Simulation summary

Calculations on the reaction CO<sub>2</sub>* → CO* + O* on Si-terminated Mo<sub>3</sub>Si(110) precovered with 17.0 O per nm² (1.35 nm² cell) with r2SCAN+rVV10//rev-vdW-DF2 (remark: the same calculation in rev-vdW-DF2 missed its lab check on clean surfaces' barriers; the surface itself rearranges; the layer rearranges into a lower form than its reference; an adsorbed state may be short-lived; the layer has a lower arrangement that the search missed; counts from the reactant's rearranged layer; the top may be too high, as its layer is in a higher form than the reactant's; the search may have missed a lower arrangement of the layer; may include a further rebuilding of the surface) yield a transition-state energy relative to the adsorbed reactant of 1.77 eV.